| crystal | symmetry | system | theory | result | expt. |
|---|---|---|---|---|---|
| CsAuO | I4/mmm | - | r²SCAN | theoretical density 7.09 g/cm³; energy relative to competing phases -76 meV atom⁻¹; cohesive energy 3.26 eV per atom | CsAuO (tetragonal, KAgO type, I-4): density 7.21 g/cm³ (X-ray) |
| SCl6 | R3m | - | rev-vdW-DF2 | theoretical density 1.71 g/cm³; energy relative to competing phases 63 meV atom⁻¹ | - |
| CrCs2O3 | C2/m | - | r2SCAN+U | ΔEf -1.99 eV per atom | - |
| ZnYCsTe3 | Cmcm | - | HSE | calculated minimum direct band gap 2.18 eV | - |
| Ta2ZrZnO8 | P2 | - | r²SCAN | shear modulus G 67 GPa; tensile modulus 178 GPa | - |
| K5TlO4 | Pmmn | - | r²SCAN | mass loss as O2 in the first decomposition step 3.4 % | - |
| Ra3MoO6 | C2/m | - | r²SCAN | calculated minimum direct band gap 2.68 eV | - |
| PdGeTeO6 | P-31c | - | r²SCAN | theoretical density 6.50 g/cm³; energy relative to competing phases 30 meV atom⁻¹; cohesive energy 4.15 eV per atom | - |
| Ga2Sm | P6/mmm | - | the free ion's multiplets | 300 K effective moment of the f-block ion in the free-ion limit 1.6 μ_B | - |
| BiNiLa | F-43m | - | HSE | calculated minimum direct band gap 1.37 eV | - |
| AuPb2I7 | I212121 | - | GGA-PBE | theoretical density 3.41 g/cm³; energy relative to competing phases 53 meV atom⁻¹; cohesive energy 2.19 eV per atom | - |
| TiVF8 | P4/mmm | - | r2SCAN+U | theoretical density 3.38 g/cm³; energy relative to competing phases 29 meV atom⁻¹ | - |
| Mn2CoTeO6 | R3 | transition: Curie | r2SCAN+U fit to orders | paramagnetic Curie temperature θp by total-energy mapping of magnetic orders -151 K | - |
| Cu4Zr3Si2 | P-62m | - | GGA-PBE | theoretical density 6.89 g/cm³; energy relative to competing phases -22 meV atom⁻¹; cohesive energy 5.19 eV per atom; electronic density of states at the Fermi level N(EF) 0.42 per eV per atom | - |
| Ir7Sc4Si6 | Im-3m | - | GGA-PBE | calculated bandgap energy 0.00 eV | - |
| SrAlBO4 | Cc | - | GGA-PBE | cell volume per atom 12.1 Å^3/atom | - |
| FeTcMoB2 | Cmmm | - | r²SCAN | largest atomic magnetic moment 2.72 μ_B; saturation magnetization 0.00 T; magnitude of the spin polarisation P at the Fermi energy 0.0 %; FM stabilisation energy against the most favourable competing order -144 meV per magnetic atom | - |
| palmierite-type Ba3P2O8 | - | - | r²SCAN | theoretical density 5.22 g/cm³; energy relative to competing phases -144 meV atom⁻¹; cohesive energy 5.89 eV per atom | density 5.25 g/cm³ |
| TaAlO4 | Pnc2 | - | r²SCAN | theoretical density 7.45 g/cm³; energy relative to competing phases 40 meV atom⁻¹; cohesive energy 6.99 eV per atom | TaAlO4 (alumotantite, Pbcn): density 7.47 g/cm³ |
| Na2ThP2 | P-3m1 | - | HSE | calculated minimum direct band gap 2.25 eV | - |
| AlZnY | Imma | - | r²SCAN | cell volume per atom 19.5 Å^3/atom | - |
| FeCrScB6 | Pmma | - | GGA-PBE | theoretical density 4.85 g/cm³; energy relative to competing phases 11 meV atom⁻¹; cohesive energy 6.21 eV per atom; electronic density of states at the Fermi level N(EF) 0.39 per eV per atom | - |
| AlAuMg | P-62m | - | r²SCAN | shear modulus G 30 GPa; tensile modulus 80 GPa | - |
| CmWO3N | P1 | - | r2SCAN+rVV10 | theoretical density 10.35 g/cm³; energy relative to competing phases 21 meV atom⁻¹; cohesive energy 6.80 eV per atom | - |
| BiKO2 | Fdd2 | - | r2SCAN+rVV10 | ΔEf -1.50 eV per atom | - |
| GaInNiS4 | P3m1 | - | r²SCAN | calculated bandgap energy 0.95 eV | - |
| monoclinic ZrLi2O3 | - | - | GGA-PBE | theoretical density 4.08 g/cm³; energy relative to competing phases 7 meV atom⁻¹; cohesive energy 5.86 eV per atom | density 4150 kg/m³ (298 K, theoretical density) |
| CsBaAlF6 | R-3m | - | r²SCAN | magnetic moment per atom 0.00 μB per atom | - |
| AsS3 | C2 | - | r2SCAN+D4 | magnetic moment per atom 0.00 μB per atom | - |
| Mn2O3 | Immm | - | r²SCAN | shear modulus G 65 GPa; tensile modulus 174 GPa | - |
| SmPdSb2 | P4/nmm | - | r²SCAN | cell volume per atom 24.3 Å^3/atom | - |
| CsRbS2 | Imm2 | - | r²SCAN | theoretical density 2.89 g/cm³; energy relative to competing phases 12 meV atom⁻¹; cohesive energy 2.94 eV per atom | - |